HSE06 on r2SCAN geometries gives a Zn atom (bonded to 4 O and 1 H; to 4 O without the defect; 1.84 Å from the defect) at an O vacancy holding one H (charge +1; as H on metal; the missing O was bonded to 2 Ga and 1 Zn; nearest metals Ga at 1.7 Å, Zn at 1.9 Å, Ga at 2.1 Å, Ga at 2.9 Å and In at 3.5 Å) in amorphous indium gallium zinc oxide with an atomic ratio of In:Ga:Zn = 1:3:2 (remark: such values missed their lab check; a learned potential made the glass) a QCC C_Q for Zn-67 of 15.7 MHz.

HSE06 on r2SCAN geometries gives a Zn atom (bonded to 4 O at 1.91 to 2.03 Å) (the higher in coupling of 2 such) in amorphous indium gallium zinc oxide with an atomic ratio of In:Ga:Zn = 3:1:1 (no defects, quench #1) (remark: such values missed their lab check; a learned potential made the glass; the sign means little, as η is near 1) a QCC C_Q for Zn-67 of -16.2 MHz.

HSE06 on r2SCAN geometries predicts that a Zn atom (bonded to 4 O and 1 H; to 4 O without the defect; 1.83 Å from the defect) at an O vacancy holding two H (charge 0; as two H on metals; the missing O was bonded to 4 In; nearest metals In at 2.1 Å, In at 2.3 Å, In at 2.3 Å, In at 2.5 Å and Zn at 3.5 Å) in low-density non-crystalline InGaZnO<sub>4</sub> (mass density 5.53 g/cm³) (remark: such values missed their lab check; a learned potential made the glass; the structure isn't a minimum in HSE06) has a QCC C_Q for Zn-67 of 24.3 MHz.

r²SCAN gives a Zn atom (bonded to 4 O; 3.83 Å from the defect) at interstitial H (charge -1; as H on metal; nearest metals Ga at 1.6 Å, Ga at 2.4 Å, In at 2.4 Å, Zn at 2.5 Å and Zn at 3.2 Å) in amorphous indium gallium zinc oxide with an atomic ratio of In:Ga:Zn = 1:1:2 (remark: such values missed their lab check; a learned potential made the glass; usually not the lowest form at this charge) a QCC C_Q for Zn-67 of 28.0 MHz and a quadrupolar asymmetry parameter η<sub>Q</sub> of 0.77.

HSE06 on r2SCAN geometries gives a Zn atom (bonded to 4 O; 2.70 Å from the defect) at interstitial H (charge -1; as H on metal; nearest metals Zn at 1.7 Å, In at 1.8 Å, Zn at 2.7 Å, Zn at 2.8 Å and Zn at 2.8 Å) in a-InZnO (In:Zn = 1:1) (remark: such values missed their lab check; a learned potential made the glass; usually not the lowest form at this charge) a QCC C_Q for Zn-67 of 24.2 MHz.

LAK on r2SCAN geometries gives a Zn atom (bonded to 5 O at 1.96 to 2.44 Å) in amorphous indium gallium zinc oxide with an atomic ratio of In:Ga:Zn = 1:1:4 (no defects, quench #2) (remark: such values missed their lab check; a learned potential made the glass) a QCC C_Q for Zn-67 of 25.9 MHz.

LAK on r2SCAN geometries predicts that a Zn atom (bonded to 4 O; 3.70 Å from the defect) at an O vacancy holding one H (charge -1; as H on metal; the missing O was bonded to 1 In and 3 Zn; nearest metals Zn at 1.6 Å, Zn at 1.8 Å, In at 2.0 Å, Zn at 2.2 Å and Zn at 3.1 Å) in amorphous indium gallium zinc oxide with an atomic ratio of In:Ga:Zn = 5:1:6 (remark: such values missed their lab check; a learned potential made the glass; it may ionize in a larger cell; metals trap two of the electrons, and in HSE06 such forms are almost never as stable as charge +1; the sign means little, as η is near 1) has a QCC C_Q for Zn-67 of -18.7 MHz.

LAK on r2SCAN geometries gives a Zn atom (bonded to 5 O; 3.63 Å from the defect) at an O vacancy (charge +2; the missing O was bonded to 1 In, 1 Ga and 2 Zn; nearest metals Zn at 2.1 Å, Zn at 2.1 Å, In at 2.4 Å, Ga at 2.6 Å and In at 3.0 Å) in amorphous indium gallium zinc oxide with an atomic ratio of In:Ga:Zn = 2:1:3 (remark: such values missed their lab check; a learned potential made the glass) a QCC C_Q for Zn-67 of 14.4 MHz.

HSE06 on r2SCAN geometries gives a Zn atom (bonded to 5 O; to 4 O without the defect; 2.40 Å from the defect) at interstitial H (charge -1; as a hydroxyl; nearest metals Zn at 2.4 Å, Zn at 2.4 Å, Ga at 2.5 Å, Zn at 2.6 Å and Ga at 2.8 Å) in amorphous In-Ga-Zn oxide (In:Ga:Zn = 4:2:3) (remark: such values missed their lab check; a learned potential made the glass; it may ionize in a larger cell; metals trap two of the electrons, and in HSE06 such forms are almost never as stable as charge +1) a QCC C_Q for Zn-67 of 20.5 MHz.

HSE06 on r2SCAN geometries predicts that a Zn atom (bonded to 4 O; 2.90 Å from the defect) at an O vacancy holding one H (charge +1; as H on metal; the missing O was bonded to 4 Zn; nearest metals Zn at 1.8 Å, Zn at 1.8 Å, Zn at 2.4 Å, Zn at 2.9 Å and Zn at 3.1 Å) in a-InZnO (In:Zn = 1:5) (remark: such values missed their lab check; a learned potential made the glass) has a QCC C_Q for Zn-67 of 16.6 MHz.

r²SCAN predicts that a Zn atom (bonded to 4 O; to 5 O without the defect; 1.99 Å from the defect) at an O vacancy holding two H (charge +2; as one H on metal and a hydroxyl; the missing O was bonded to 2 In, 1 Ga and 1 Zn; nearest metals Zn at 2.0 Å, Ga at 2.1 Å, In at 2.5 Å, In at 2.9 Å and Ga at 3.2 Å) in amorphous indium gallium zinc oxide with an atomic ratio of In:Ga:Zn = 1:2:1 (remark: such values missed their lab check; a learned potential made the glass) has a QCC C_Q for Zn-67 of -14.3 MHz and a quadrupolar asymmetry parameter η<sub>Q</sub> of 0.69.

r²SCAN predicts that a Zn atom (bonded to 4 O; 3.05 Å from the defect) (the lower in coupling of 2 such) at an O vacancy holding two H (charge 0; as two H on metals; the missing O was bonded to 2 Ga and 1 Zn; nearest metals Ga at 1.9 Å, Zn at 1.9 Å, Ga at 2.2 Å, Ga at 2.8 Å and In at 3.6 Å) in amorphous indium gallium zinc oxide with an atomic ratio of In:Ga:Zn = 2:1:1 (remark: such values missed their lab check; a learned potential made the glass; includes a lasting rearrangement of the glass; the sign means little, as η is near 1) has a QCC C_Q for Zn-67 of -26.4 MHz and a quadrupolar asymmetry parameter η<sub>Q</sub> of 0.95.

LAK on r2SCAN geometries predicts that a Zn atom (bonded to 4 O at 1.93 to 2.06 Å) in a-InZnO (In:Zn = 1:3) (no defects, quench #2) (remark: such values missed their lab check; a learned potential made the glass) has a QCC C_Q for Zn-67 of 12.9 MHz.

LAK on r2SCAN geometries predicts that a Zn atom (bonded to 4 O; 3.84 Å from the defect) at an O vacancy holding one H (charge +1; as H on metal; the missing O was bonded to 2 In and 2 Ga; nearest metals Ga at 2.1 Å, In at 2.2 Å, In at 2.2 Å, Ga at 2.4 Å and In at 3.5 Å) in amorphous indium gallium zinc oxide with an atomic ratio of In:Ga:Zn = 3:2:1 (remark: such values missed their lab check; a learned potential made the glass) has a QCC C_Q for Zn-67 of 18.8 MHz.

LAK on r2SCAN geometries predicts that a Zn atom (bonded to 4 O; 3.55 Å from the defect) at an O vacancy holding one H (charge +1; as H on metal; the missing O was bonded to 1 In, 1 Ga and 1 Zn; nearest metals Ga at 2.0 Å, Zn at 2.3 Å, In at 2.7 Å, Zn at 3.3 Å and Zn at 3.5 Å) in amorphous indium gallium zinc oxide with an atomic ratio of In:Ga:Zn = 1:3:6 (remark: such values missed their lab check; a learned potential made the glass; includes a lasting rearrangement of the glass) has a QCC C_Q for Zn-67 of -14.7 MHz.

LAK on r2SCAN geometries predicts that a Zn atom (bonded to 4 O; 3.77 Å from the defect) at interstitial H (charge -1; as a hydroxyl; nearest metals Zn at 2.5 Å, Zn at 2.5 Å, Zn at 2.6 Å, Zn at 2.6 Å and Zn at 3.1 Å) in amorphous Ga-Zn oxide (Ga:Zn = 1:5) (remark: such values missed their lab check; a learned potential made the glass; metals trap two of the electrons, and in HSE06 such forms are almost never as stable as charge +1; includes a lasting rearrangement of the glass) has a QCC C_Q for Zn-67 of 9.4 MHz.